Calculated properties

According to r²SCAN, AuGaTe2 [I-42d] (+3.6% uniaxial deformation along [110], cell otherwise fixed) has a softest optical mode frequency at q = 0 (negative if unstable) of 15.77 cm^-1.

At the LDA level, RbKO [F-43m] (remark: doubtful) shows a hole effective mass m_h* harmonically averaged over directions of 2.994 mₑ.

According to LAK, Ga2Al2AsSb3 [R3m] (remark: doubtful: it includes the strain energy of another functional's geometry) has a formation energy per atom of -0.28 eV per atom.

According to SCAN0, KLiMgTe2 [P3m1] has a volume of 31.1 Å^3/atom.

According to HSE06, Na2YAgI5Br [P1] (remark: without LO-TO splitting) has a highest phonon wavenumber at q = 0 (without LO–TO splitting) of 188 cm^-1.

According to DD-r2SCANH, MgCdSeTe [R3m] (on the lattice of MgZnSeTe) has a calculated minimum direct band gap of 2.596 eV.

At the GW (G0W0@r2SCAN) level, β-GaS [P63/mmc] shows a calculated E_gap of 2.73 eV. In the lab, it shows a band gap of 2.5 eV.

According to MACE-MPA-0 (machine-learned potential), TiGeAs [P4/nmm] has a volume of 16.6 Å^3/atom.

According to r²SCAN, LaZr3Al8 [P3m1] has a D(E) averaged from about 0.4 eV below to about 0.4 eV above E_F of 0.386 states/eV per atom.

At the r²SCAN level, Zn3CdO2SeS [P1] (remark: doubtful) shows a hole effective mass m_h* harmonically averaged over directions of 0.424 mₑ.

According to PBEsol, AgScO2 [R-3m] has a softest optical mode frequency at q = 0 (negative if unstable) of -301.2 cm^-1.

At the LDA level, CaTlO6Br [P312] shows a Hill shear modulus of 38.39 GPa, a Young's modulus E in the Hill approximation of 101.7 GPa, an elastic stiffness c11 of 195.9 GPa, an elastic stiffness c12 of 121.4 GPa and an elastic stiffness c13 of 51.53 GPa.

According to HSE06, MgAl2B6 [P6/mmm] has a calculated E_gap of 0.00 eV.

At the HSE06 level, FrCsAgGaCl6 [F-43m] (at the lattice parameters of FrCsAgInCl6) shows a calculated minimum direct band gap of 2.550 eV.

At the WC level, Ti2VMoC4 [R3m] shows a calculated E_gap of 0.00 eV.

According to SevenNet-0 (machine-learned potential), In3NAs2 [P3m1] (under uniaxial strain of +1.5% in the [0001] direction) has a volume of 24.8 Å^3/atom.

According to PBEsol, In2PAs [P3m1] has a volume of 26.7 Å^3/atom.

At the r²SCAN level, LaCa [R-3m] shows a formation energy per atom of 0.08 eV per atom.

At the r²SCAN level, K3NaSe2 [P-4m2] shows a formation energy per atom of -1.25 eV per atom.

According to r²SCAN, BaNiS3 [P63/mmc] has a formation energy per atom of -1.14 eV per atom.

At the PBEsol level, Cd2Sc3InO8 [R-3m] shows a softest optical mode frequency at q = 0 (negative if unstable) of 99.88 cm^-1, an ε_∞ (isotropic average) of 4.653, a zero-frequency electronic refractive index (directional average) of 2.157 and a birefringence n_∥ − n_⊥ relative to the optic axis of 0.011.

At the r²SCAN level, B5P3Sb2 [R3m] shows a softest optical mode frequency at q = 0 (negative if unstable) of 83.55 cm^-1.

At the HSE06 level, Ru5Cu [P-6m2] shows a calculated E_gap of 0.00 eV.

According to MACE-MPA-0 (machine-learned potential), RbSnP [R3m] (remark: without LO-TO splitting) has a highest phonon wavenumber at q = 0 (without LO–TO splitting) of 273 cm^-1.

At the LDA level, Hg3Zn2Te5 [I-4m2] (-2.4% uniaxial strain along [001]) shows a volume of 31.0 Å^3/atom.

At the PET-OMAD-S (machine-learned potential) level, SrCa2Ga3 [P4/mmm] shows a softest optical mode frequency at q = 0 (negative if unstable) of 66.64 cm^-1.

At the PBEsol level, Mg2Sc2Au2AgZn [P-4m2] shows a ρ(300 K) of 19.6 uOhm cm.

At the revTPSS level, Ba6ZrSe6S2 [I4/mmm] (remark: doubtful: it includes the strain energy of another functional's geometry) shows a ΔH_mix relative to Ba6ZrS8 (Fm-3m) and Ba6ZrSe8 (Fm-3m) of 8.269 meV per atom.

According to B1WC, Ba4SeSH4 [Cmmm] has a volume of 22.5 Å^3/atom.

According to SCAN+rVV10, Ca2ZnTe3 [P-3m1] has a hole effective mass m_h* harmonically averaged over directions of 0.327 mₑ.

At the PET-MAD-S 1.6 (machine-learned potential) level, MoRuAl [I4mm] shows a volume of 14.2 Å^3/atom.

At the SCAN level, GeTe3 [P4/mmm] (remark: doubtful) shows a D(E) averaged from about 0.2 eV below to about 0.2 eV above E_F of 0.389 states/eV per atom and an average Fermi velocity of 11.18 10⁵ m/s.